Relaxed structures from a DFT study of interstitial O near the interface of SiO2 on the polar faces of Al0.25Ga0.75N

They can include metastable forms and reference structures, such as a clean host or a free molecule. Learned potentials proposed many of the starting structures, and made any amorphous part.

A periodic cell (Al20Ga59H6N75O74Si33), relaxed in r2SCAN:
267
Lattice="11.4786 0 0 -0.4415 11.4701 0 0.8757 -0.6175 24.9292" pbc="T T T"
N 2.295 8.849 0.412
N 8.488 7.182 0.472
N 4.624 11.077 0.544
N 9.393 4.163 0.658
N 6.239 4.904 0.72
N 3.29 5.729 0.702
N 0.151 6.457 0.678
N 5.425 7.938 0.652
N 1.876 0.438 0.826
N 7.222 1.914 0.838
N 1.029 3.404 0.814
N 10.743 9.574 0.802
N 7.782 10.331 0.815
N 10.37 1.14 0.897
N 4.133 2.709 0.922
Ga 8.027 5.414 1.237
Ga 1.911 7.047 1.226
Ga 10.283 7.726 1.201
Ga 4.102 9.314 1.165
Al 1.038 10.089 1.223
Ga 6.792 0.094 1.318
Ga 3.743 0.858 1.268
Ga 11.145 4.705 1.3
Al 5.021 6.185 1.342
Ga 7.218 8.524 1.286
Al 0.587 1.667 1.426
Ga 9.01 2.397 1.379
Ga 2.78 3.979 1.391
Al 9.481 10.864 1.412
Ga 5.911 3.181 1.474
N 1.085 10.018 3.133
N 3.727 0.869 3.244
N 11.159 4.694 3.243
N 8.026 5.463 3.228
N 1.97 7.036 3.235
N 10.265 7.738 3.177
N 7.157 8.494 3.238
N 4.126 9.249 3.157
N 6.781 0.104 3.269
N 0.621 1.663 3.289
N 8.973 2.414 3.322
N 2.803 4.01 3.336
N 4.998 6.231 3.255
N 9.443 10.806 3.284
N 5.911 3.223 3.387
Ga 1.948 0.35 3.843
Al 3.256 5.76 3.809
Ga 0.137 6.487 3.819
Al 5.42 8.006 3.836
Al 2.392 8.826 3.785
Ga 10.784 9.514 3.837
Ga 10.322 1.133 3.91
Ga 7.211 1.886 3.946
Ga 4.127 2.66 3.908
Ga 1.018 3.449 3.914
Ga 9.382 4.218 3.901
Al 6.313 4.991 3.908
Ga 8.515 7.236 3.883
Ga 7.662 10.287 3.896
Ga 4.58 11.041 3.883
O 3.194 5.776 5.693
N 2.435 8.852 5.658
N 1.941 0.379 5.785
N 10.318 1.12 5.843
N 4.124 2.672 5.846
N 0.99 3.469 5.848
N 9.43 4.224 5.845
N 6.289 5 5.811
N 0.19 6.444 5.781
N 8.535 7.255 5.838
N 5.402 8.026 5.758
N 10.783 9.514 5.785
N 4.617 11.037 5.843
N 7.192 1.858 5.879
N 7.625 10.317 5.854
Al 1.909 7.115 6.208
Ga 8.982 2.405 6.449
Al 11.17 4.714 6.442
Al 4.147 9.286 6.428
Ga 1.061 10.061 6.424
Ga 9.44 10.781 6.441
Al 6.776 0.104 6.471
Ga 3.708 0.842 6.459
Ga 0.608 1.63 6.465
Ga 5.904 3.197 6.49
Ga 2.754 3.865 6.468
Ga 8.082 5.475 6.516
Ga 10.335 7.743 6.464
Ga 7.189 8.519 6.493
Ga 5.06 6.301 6.566
N 2.135 7.445 7.915
N 11.115 4.611 8.313
N 4.288 9.333 8.332
N 6.801 0.131 8.364
N 3.695 0.878 8.413
N 0.642 1.616 8.4
N 8.976 2.364 8.362
N 5.882 3.226 8.441
N 2.843 3.823 8.36
N 10.291 7.753 8.408
N 1.04 10.218 8.377
N 9.451 10.754 8.374
N 8.036 5.441 8.466
N 5.048 6.226 8.519
N 7.135 8.472 8.453
Ga 2.457 8.997 8.851
Al 1.956 0.43 9.044
Ga 10.318 1.093 8.972
Ga 7.228 1.906 9.033
Al 4.153 2.627 8.952
Ga 1.016 3.415 9.044
Ga 9.388 4.126 9.036
N 1.834 6.51 8.982
Ga 7.67 10.28 9
Ga 4.619 11.085 9.037
Ga 11.426 6.347 9.081
Ga 8.511 7.245 9.12
Ga 10.812 9.529 9.07
Al 6.343 4.943 9.161
Ga 3.382 5.469 9.207
Al 5.408 8.025 9.16
N 4.098 2.716 10.785
N 2.378 8.726 10.752
N 10.307 1.112 10.876
N 9.428 4.086 10.946
Al 1.875 6.923 10.857
N 7.698 10.285 10.918
N 1.996 0.398 10.993
N 7.263 1.907 10.978
N 0.991 3.318 10.98
N 11.538 6.478 11
N 4.546 11.024 11.027
N 6.328 4.924 11.115
N 8.517 7.24 11.056
N 5.334 8.066 11.142
N 10.837 9.563 11.07
N 3.247 5.65 11.17
Ga 6.803 0.108 11.536
Ga 3.807 0.993 11.514
Ga 1.192 10.031 11.54
Ga 9.448 10.818 11.531
Al 0.557 1.542 11.567
Al 9.026 2.354 11.573
Ga 5.83 3.075 11.594
Ga 11.192 4.66 11.593
Al 3.928 9.316 11.635
Ga 2.74 3.853 11.74
Ga 8.172 5.402 11.684
Ga 7.204 8.534 11.687
Ga 10.308 7.739 11.818
Ga 4.981 6.201 11.869
O 5.097 1.991 13.052
O 2.674 9.68 13.081
O 11.721 0.94 13.179
H 2.707 3.497 13.221
O 6.973 -0.041 13.306
O 9.322 2.115 13.264
H 10.386 7.952 13.331
O 11.412 5.005 13.351
O 8.721 5.255 13.397
O 7.502 8.914 13.454
O 5.074 6.072 13.695
O 9.1 11.017 13.757
Si 10.311 1.062 13.971
Si 7.508 10.404 14.048
Si 10.094 5.189 14.237
Si 5.225 2.277 14.665
O 3.32 7.707 14.7
Si 3.007 9.277 14.674
O 6.393 3.424 14.803
O 4.365 10.108 14.879
Si 4.178 6.361 15.002
O 3.744 2.694 15.172
O 3.033 5.217 15.223
O 10.122 6.515 15.21
O 10.116 3.969 15.295
O 10.653 1.435 15.506
O 5.654 1.031 15.588
O 6.913 10.451 15.566
O 1.159 3.243 15.708
Si 2.702 3.746 15.82
O 1.873 9.562 15.797
Si 5.373 10.921 15.848
O 7.769 5.567 15.932
Si 11.076 2.93 16.04
Si 7.133 4.056 16.109
Si 8.966 6.647 16.312
O 5.057 6.569 16.39
O 8.641 8.245 16.525
O 10.908 9.662 16.641
O 8.133 2.977 16.785
Si 0.96 9.403 17.143
O 5.939 4.253 17.194
Si 9.465 9.383 17.35
O 4.872 10.555 17.334
O 3.005 3.795 17.386
O 10.64 3.015 17.612
O 8.6 10.731 17.637
Si 5.599 5.75 17.711
O 9.482 6.175 17.777
O 1.068 7.944 17.895
Si 9.082 2.941 18.11
O 1.426 10.543 18.224
O 6.93 6.265 18.535
Si 3.126 4.614 18.748
O 4.395 5.627 18.776
O 9.875 8.897 18.847
Si 5.355 -0.447 18.88
O 8.892 1.568 18.92
O 1.818 5.546 18.937
Si 8.459 0.023 18.968
Si 8.443 5.765 18.952
O 4.463 0.901 19.078
O 8.604 4.152 19.096
O 6.88 -0.056 19.154
Si 1.38 7.069 19.25
Si 1.665 -0.374 19.748
O 3.348 3.435 19.816
O 4.432 9.746 19.776
O 2.088 1.17 19.97
O 2.611 7.806 19.994
Si 3.568 1.857 20.057
Si 9.945 9.832 20.18
O 11.163 10.885 20.16
O 8.915 6.487 20.316
O 11.588 6.885 20.262
O 8.625 10.743 20.275
Si 3.257 9.109 20.694
O 2.112 10.248 20.8
Si 10.207 7.125 21.056
O 10.07 8.717 21.324
O 4.355 1.9 21.466
O 5.795 -0.251 22.049
O 3.643 8.671 22.219
Si 5.26 1.167 22.558
O 10.136 6.465 22.573
O 6.154 8.642 23.125
O 5.342 4.173 23.224
O 1.547 7.326 23.213
O 6.461 1.939 23.337
O 11.491 4.266 23.265
O 2.75 4.718 23.324
O 10.19 1.917 23.358
O 8.783 4.112 23.35
O 7.407 6.255 23.365
O 8.212 -0.556 23.537
O 1.548 0.893 23.454
O 4.692 6.608 23.508
O 8.735 8.331 23.547
Si 2.693 8.393 23.519
Ga 6.027 10.381 23.486
Ga 1.18 5.586 23.646
O 10.343 10.353 23.585
O 4.136 0.666 23.699
Ga 7.024 3.721 23.696
Si 8.963 6.746 23.659
O 2 9.877 23.652
Ga 11.283 0.598 23.843
Si 10.207 3.463 23.769
Si 4.203 5.082 23.823
Si 6.16 7.24 23.802
Si 2.719 -0.035 23.995
Si 8.871 9.861 23.97
H 8.06 1.27 24.741
H 1.936 2.775 24.717
H 11.549 9.049 24.711
H 5.103 2.139 24.837

A periodic cell (Al20Ga59H6N75O74Si33, charge +2, net moment 2 μB), relaxed in HSE06:
267
Lattice="11.4786 0 0 -0.4415 11.4701 0 0.8757 -0.6175 24.9292" pbc="T T T"
N 2.314 8.848 0.445
N 8.5 7.185 0.481
N 4.638 11.083 0.567
N 9.408 4.168 0.685
N 6.25 4.907 0.744
N 3.3 5.738 0.741
N 0.169 6.462 0.716
N 5.437 7.943 0.676
N 1.044 3.411 0.842
N 10.757 9.576 0.824
N 7.794 10.331 0.844
N 1.895 0.445 0.858
N 10.381 1.147 0.92
N 7.233 1.92 0.86
N 4.146 2.714 0.943
Ga 8.038 5.42 1.232
Ga 1.926 7.057 1.238
Ga 10.291 7.731 1.2
Ga 4.117 9.321 1.168
Al 1.053 10.095 1.22
Ga 6.806 0.098 1.319
Ga 3.76 0.863 1.274
Ga 11.157 4.707 1.31
Al 5.039 6.19 1.35
Ga 7.232 8.524 1.283
Al 0.598 1.672 1.434
Ga 9.022 2.402 1.386
Ga 2.795 3.981 1.402
Al 9.496 10.87 1.413
Ga 5.922 3.185 1.483
N 1.098 10.023 3.15
N 8.044 5.467 3.24
N 10.271 7.745 3.192
N 7.169 8.498 3.248
N 4.14 9.256 3.178
N 6.794 0.109 3.281
N 3.74 0.876 3.265
N 0.633 1.672 3.306
N 8.985 2.42 3.339
N 11.173 4.699 3.268
N 5.017 6.236 3.274
N 1.981 7.041 3.301
N 9.456 10.811 3.296
N 5.922 3.224 3.405
N 2.818 4.014 3.362
Ga 1.96 0.358 3.831
Al 3.283 5.759 3.797
Ga 0.13 6.491 3.805
Al 5.435 8.013 3.829
Al 2.41 8.844 3.782
Ga 10.794 9.521 3.825
Ga 10.333 1.137 3.9
Ga 7.224 1.887 3.942
Ga 4.142 2.665 3.911
Ga 1.031 3.454 3.916
Ga 9.394 4.22 3.9
Al 6.334 4.99 3.897
Ga 8.518 7.24 3.875
Ga 7.673 10.292 3.883
Ga 4.596 11.049 3.875
O 3.213 5.803 5.728
N 2.443 8.849 5.687
N 1.951 0.382 5.79
N 10.331 1.123 5.846
N 6.315 4.992 5.812
N 0.196 6.462 5.806
N 8.538 7.259 5.843
N 5.412 8.03 5.766
N 10.793 9.519 5.79
N 7.203 1.86 5.886
N 4.131 2.679 5.865
N 1.004 3.477 5.865
N 9.45 4.228 5.858
N 7.636 10.32 5.854
N 4.625 11.042 5.851
Al 1.919 7.108 6.049
Ga 3.715 0.845 6.447
Ga 8.994 2.403 6.434
Al 11.183 4.717 6.437
Ga 10.32 7.761 6.448
Al 4.168 9.302 6.402
Ga 1.058 10.082 6.405
Ga 9.446 10.788 6.427
Al 6.789 0.107 6.46
Ga 0.615 1.631 6.454
Ga 5.918 3.192 6.48
Ga 2.764 3.864 6.469
Ga 8.103 5.475 6.502
Ga 5.117 6.296 6.537
Ga 7.199 8.532 6.479
N 2.078 7.363 7.913
N 11.154 4.632 8.328
N 4.242 9.28 8.326
N 6.793 0.117 8.36
N 3.691 0.868 8.408
N 0.652 1.601 8.399
N 8.983 2.361 8.355
N 5.882 3.228 8.437
N 2.838 3.862 8.379
N 10.28 7.773 8.407
N 7.126 8.481 8.447
N 1.048 10.17 8.379
N 9.457 10.753 8.367
N 8.054 5.444 8.46
N 5.063 6.231 8.505
N 1.852 6.513 8.81
Al 4.157 2.616 8.94
Ga 2.464 9.055 8.924
Al 1.96 0.419 9.049
Ga 10.318 1.086 8.966
Ga 7.228 1.9 9.022
Ga 9.389 4.112 9.021
Ga 7.678 10.285 8.996
Ga 4.617 11.078 9.025
Ga 1.02 3.385 9.058
Ga 11.302 6.349 9.109
Ga 8.484 7.255 9.111
Ga 10.791 9.545 9.097
Al 6.374 4.932 9.151
Al 5.426 8.021 9.167
Ga 3.496 5.416 9.251
N 4.095 2.722 10.769
N 2.368 8.672 10.776
N 10.308 1.099 10.862
N 9.436 4.086 10.927
N 7.709 10.281 10.908
N 2.013 0.379 10.993
N 7.261 1.904 10.966
N 0.993 3.298 10.991
N 11.584 6.47 10.962
Al 1.879 6.912 11.046
N 8.532 7.238 11.043
N 4.539 11.01 11.005
N 6.325 4.924 11.102
N 3.237 5.664 11.131
N 5.338 8.062 11.14
N 10.845 9.566 11.089
Ga 6.809 0.098 11.519
Ga 3.825 0.997 11.532
Al 0.552 1.51 11.56
Al 9.031 2.345 11.555
Ga 5.832 3.067 11.588
Ga 11.184 4.623 11.603
Ga 1.191 10.039 11.609
Ga 9.443 10.824 11.574
Ga 2.74 3.827 11.729
Ga 8.175 5.399 11.674
Ga 7.218 8.542 11.683
Al 3.94 9.316 11.651
Ga 10.305 7.749 11.814
Ga 5.009 6.209 11.878
O 5.055 1.976 13.024
O 2.639 9.683 13.065
O 11.713 0.875 13.154
O 9.351 2.112 13.233
H 2.757 3.595 13.231
O 6.946 -0.067 13.281
O 11.409 5.093 13.317
H 10.459 7.892 13.331
O 8.733 5.247 13.369
O 7.51 8.911 13.441
O 5.029 6.041 13.68
O 9.075 11.019 13.715
Si 10.312 1.05 13.959
Si 7.482 10.397 14.042
Si 10.093 5.208 14.231
O 3.289 7.689 14.616
Si 5.193 2.267 14.651
Si 2.978 9.258 14.676
O 6.372 3.4 14.768
O 4.342 10.077 14.859
Si 4.14 6.35 14.995
O 3.718 2.704 15.14
O 10.14 3.958 15.238
O 2.998 5.212 15.216
O 10.096 6.522 15.199
O 5.604 1.006 15.546
O 10.654 1.428 15.481
O 6.878 10.447 15.547
O 1.149 3.227 15.695
Si 2.682 3.742 15.826
O 1.855 9.526 15.795
Si 5.334 10.904 15.841
O 7.744 5.569 15.881
Si 11.068 2.923 16.028
Si 7.108 4.062 16.073
Si 8.932 6.644 16.301
O 5.016 6.577 16.37
O 8.623 8.239 16.515
O 10.901 9.628 16.63
O 8.119 2.999 16.745
O 5.905 4.264 17.138
Si 0.944 9.378 17.154
Si 9.458 9.369 17.343
O 4.828 10.552 17.32
O 2.984 3.789 17.384
O 10.608 3.015 17.584
O 8.599 10.721 17.609
Si 5.57 5.747 17.689
O 9.444 6.151 17.752
O 1.07 7.925 17.902
Si 9.049 2.941 18.082
O 1.406 10.526 18.219
O 6.906 6.252 18.503
Si 3.11 4.598 18.754
O 4.377 5.612 18.756
O 9.865 8.893 18.839
Si 5.341 -0.469 18.876
Si 8.447 0.011 18.936
O 8.848 1.561 18.868
Si 8.414 5.75 18.935
O 1.804 5.527 18.957
O 6.873 -0.106 19.118
O 4.472 0.886 19.097
O 8.569 4.139 19.076
Si 1.37 7.051 19.261
Si 1.656 -0.393 19.747
O 3.346 3.413 19.809
O 4.418 9.727 19.772
O 2.091 1.146 19.971
O 2.603 7.78 20.006
Si 3.566 1.839 20.064
Si 9.929 9.83 20.169
O 8.624 10.757 20.249
O 11.16 10.864 20.167
O 8.896 6.471 20.293
O 11.568 6.889 20.262
Si 3.245 9.089 20.69
O 2.1 10.222 20.793
Si 10.177 7.122 21.038
O 10.02 8.711 21.313
O 4.338 1.896 21.482
O 5.812 -0.228 22.066
O 3.634 8.667 22.223
Si 5.258 1.18 22.568
O 10.109 6.469 22.558
O 6.144 8.651 23.163
O 5.359 4.208 23.251
O 11.494 4.288 23.302
O 1.559 7.328 23.262
O 10.205 1.929 23.391
O 6.445 1.961 23.36
O 8.794 4.128 23.395
O 2.763 4.714 23.374
O 7.403 6.26 23.387
O 1.56 0.891 23.503
Si 2.712 8.389 23.534
Ga 6.044 10.395 23.488
O 8.226 -0.551 23.582
O 4.683 6.628 23.552
O 8.727 8.332 23.581
O 10.355 10.348 23.637
O 4.151 0.664 23.724
Ga 7.032 3.73 23.7
Ga 1.199 5.589 23.665
Si 8.961 6.745 23.661
O 2.029 9.873 23.707
Si 10.218 3.473 23.792
Si 6.163 7.246 23.823
Ga 11.291 0.599 23.852
Si 4.214 5.097 23.851
Si 2.737 -0.034 24.024
Si 8.88 9.858 23.998
H 1.951 2.775 24.746
H 11.563 9.059 24.734
H 8.073 1.276 24.764
H 5.121 2.139 24.859

A periodic cell (Al20Ga59H6N75O74Si33, charge +2, net moment 2 μB), relaxed in HSE06:
267
Lattice="11.4786 0 0 -0.4415 11.4701 0 0.8757 -0.6175 24.9292" pbc="T T T"
N 8.507 7.157 0.477
N 2.319 8.817 0.452
N 4.642 11.047 0.573
N 9.417 4.137 0.679
N 6.263 4.874 0.736
N 3.311 5.704 0.736
N 0.177 6.432 0.715
N 5.442 7.92 0.674
N 1.048 3.374 0.832
N 10.767 9.548 0.834
N 7.799 10.304 0.848
N 1.901 0.407 0.865
N 10.387 1.117 0.922
N 7.243 1.886 0.859
N 4.159 2.673 0.938
Ga 8.05 5.39 1.226
Ga 1.934 7.023 1.239
Ga 10.299 7.702 1.201
Ga 4.117 9.288 1.181
Al 1.064 10.058 1.24
Ga 6.809 0.067 1.324
Ga 3.766 0.826 1.282
Ga 11.167 4.676 1.305
Al 5.055 6.161 1.337
Ga 7.238 8.497 1.282
Al 0.605 1.637 1.437
Ga 9.03 2.373 1.386
Ga 2.804 3.938 1.378
Al 9.502 10.842 1.417
Ga 5.933 3.153 1.476
N 8.061 5.44 3.231
N 10.279 7.72 3.193
N 7.174 8.473 3.247
N 4.133 9.218 3.198
N 1.111 9.98 3.174
N 6.793 0.077 3.288
N 3.746 0.835 3.27
N 0.643 1.636 3.309
N 8.992 2.393 3.34
N 2.828 3.964 3.332
N 11.184 4.67 3.262
N 5.042 6.207 3.253
N 1.993 6.997 3.302
N 9.462 10.784 3.3
N 5.932 3.192 3.397
Ga 1.966 0.322 3.845
Al 3.311 5.705 3.752
Ga 0.135 6.464 3.805
Al 5.442 7.983 3.829
Al 2.409 8.789 3.82
Ga 10.798 9.495 3.836
Ga 10.34 1.112 3.902
Ga 7.232 1.857 3.942
Ga 4.153 2.626 3.899
Ga 1.041 3.424 3.906
Ga 9.408 4.193 3.899
Al 6.353 4.957 3.881
Ga 8.524 7.215 3.871
Ga 7.679 10.265 3.886
Ga 4.599 11.009 3.891
O 3.281 5.709 5.632
N 1.955 0.339 5.804
N 10.339 1.108 5.847
N 6.349 4.958 5.792
N 0.199 6.448 5.803
N 8.538 7.244 5.837
N 5.415 8.012 5.765
N 2.425 8.745 5.761
N 10.794 9.507 5.799
N 7.213 1.831 5.886
N 4.148 2.635 5.852
N 1.015 3.455 5.855
N 9.471 4.209 5.858
N 7.64 10.305 5.856
N 4.618 10.992 5.87
Al 1.97 6.959 6.032
Ga 9.002 2.389 6.434
Ga 2.784 3.828 6.437
Al 11.203 4.707 6.437
Ga 10.316 7.753 6.447
Al 4.148 9.252 6.437
Ga 1.06 10.039 6.437
Ga 9.447 10.78 6.434
Al 6.784 0.081 6.464
Ga 3.719 0.814 6.455
Ga 0.624 1.611 6.454
Ga 5.93 3.167 6.468
Ga 8.125 5.457 6.497
Ga 5.17 6.27 6.509
Ga 7.201 8.521 6.48
N 2.336 6.608 7.869
N 2.853 3.849 8.348
N 11.199 4.696 8.332
N 6.775 0.112 8.364
N 3.689 0.863 8.414
N 0.655 1.622 8.4
N 8.992 2.383 8.355
N 5.892 3.224 8.424
N 10.208 7.82 8.403
N 7.105 8.503 8.446
N 4.167 9.233 8.361
N 1.034 10.181 8.41
N 9.445 10.78 8.373
N 8.078 5.447 8.453
N 5.155 6.23 8.47
N 1.609 7.274 8.651
Al 4.166 2.617 8.931
Ga 10.32 1.108 8.967
Ga 7.233 1.903 9.016
Ga 1.037 3.412 9.047
Ga 9.424 4.139 9.014
Ga 2.407 9.061 9.049
Ga 7.671 10.296 8.999
Ga 4.598 11.06 9.034
Al 1.955 0.435 9.06
Al 6.401 4.923 9.138
Ga 3.518 5.469 9.075
Ga 11.298 6.441 9.083
Ga 8.454 7.269 9.108
Ga 10.767 9.573 9.11
Al 5.418 8.024 9.169
N 4.095 2.749 10.755
N 10.309 1.128 10.864
N 9.442 4.113 10.92
N 3.201 5.747 10.938
N 11.589 6.499 10.941
N 2.363 8.747 10.913
N 7.704 10.304 10.911
N 2.01 0.42 11.005
N 7.262 1.929 10.962
N 0.999 3.329 10.983
N 8.522 7.261 11.043
N 4.539 11.041 11.013
N 6.32 4.943 11.086
Al 1.86 6.989 11.079
N 5.332 8.096 11.143
N 10.839 9.6 11.107
Ga 6.808 0.125 11.517
Ga 3.824 1.031 11.54
Al 9.032 2.376 11.548
Al 0.55 1.549 11.559
Ga 5.827 3.091 11.579
Ga 2.753 3.906 11.644
Ga 11.19 4.66 11.585
Ga 9.433 10.854 11.576
Ga 8.17 5.42 11.666
Ga 7.213 8.565 11.69
Al 3.951 9.374 11.714
Ga 1.175 10.109 11.681
Ga 4.981 6.238 11.807
Ga 10.297 7.777 11.807
O 5.035 1.985 13.01
O 2.65 9.813 13.137
O 11.716 0.911 13.156
O 9.347 2.141 13.228
H 2.854 3.887 13.161
O 6.937 -0.045 13.28
O 11.394 5.12 13.306
H 10.466 7.89 13.325
O 8.714 5.257 13.363
O 7.507 8.939 13.449
O 4.937 6.039 13.611
O 9.075 11.049 13.701
Si 10.308 1.08 13.953
Si 7.484 10.429 14.042
Si 10.078 5.226 14.22
Si 5.167 2.279 14.637
O 3.243 7.708 14.575
Si 2.987 9.288 14.706
O 6.357 3.403 14.752
O 4.397 10.021 14.905
Si 4.095 6.366 14.955
O 3.691 2.736 15.105
O 10.126 3.979 15.231
O 2.955 5.238 15.227
O 10.08 6.542 15.188
O 5.555 1.009 15.533
O 10.636 1.447 15.481
O 6.907 10.507 15.555
O 1.127 3.241 15.69
Si 2.658 3.757 15.821
O 1.882 9.55 15.842
O 7.732 5.583 15.868
Si 5.352 10.92 15.855
Si 11.047 2.943 16.026
Si 7.094 4.073 16.054
O 5.002 6.592 16.313
Si 8.921 6.658 16.295
O 8.625 8.256 16.524
O 10.91 9.64 16.642
O 8.098 3.009 16.734
O 5.883 4.282 17.109
Si 0.949 9.385 17.181
O 4.862 10.575 17.339
O 2.964 3.785 17.379
Si 9.464 9.381 17.355
O 10.584 3.037 17.581
Si 5.552 5.771 17.645
O 8.604 10.731 17.627
O 9.43 6.156 17.743
O 1.067 7.922 17.909
Si 9.025 2.955 18.076
O 1.405 10.525 18.256
O 6.886 6.274 18.468
Si 3.11 4.601 18.744
O 4.357 5.638 18.711
O 8.832 1.577 18.866
Si 8.387 5.765 18.919
O 9.879 8.91 18.85
Si 4.914 11 18.9
Si 8.454 0.022 18.954
O 1.802 5.522 18.973
O 4.481 0.881 19.117
O 8.533 4.153 19.064
O 6.885 -0.112 19.163
Si 1.361 7.048 19.269
Si 1.67 -0.384 19.78
O 3.382 3.421 19.799
O 4.425 9.712 19.774
O 2.098 1.161 19.983
O 2.581 7.79 20.021
Si 3.577 1.845 20.073
Si 9.941 9.836 20.188
O 11.181 10.858 20.218
O 8.87 6.485 20.278
O 11.549 6.881 20.255
O 8.65 10.781 20.264
Si 3.252 9.088 20.702
O 2.134 10.246 20.821
Si 10.158 7.116 21.03
O 10.009 8.703 21.32
O 4.34 1.893 21.497
O 5.812 -0.25 22.067
O 3.643 8.648 22.229
O 10.096 6.445 22.543
Si 5.256 1.157 22.573
O 5.372 4.192 23.241
O 6.151 8.626 23.153
O 11.498 4.267 23.296
O 1.57 7.297 23.261
O 6.444 1.934 23.368
O 10.216 1.901 23.385
O 8.802 4.099 23.389
O 2.772 4.683 23.371
O 7.404 6.234 23.389
O 1.566 0.859 23.51
Si 2.72 8.36 23.539
Ga 6.044 10.367 23.487
O 8.227 -0.578 23.586
O 4.684 6.607 23.554
O 8.726 8.306 23.587
O 10.358 10.32 23.643
O 4.153 0.631 23.727
Ga 7.04 3.702 23.696
Ga 1.209 5.559 23.664
Si 8.962 6.719 23.659
O 2.029 9.839 23.71
Si 10.226 3.445 23.786
Si 4.223 5.071 23.846
Si 6.165 7.225 23.821
Ga 11.297 0.569 23.855
Si 2.741 -0.07 24.029
Si 8.882 9.832 24.002
H 1.945 2.73 24.737
H 11.58 9.035 24.744
H 8.084 1.238 24.764
H 5.145 2.085 24.853
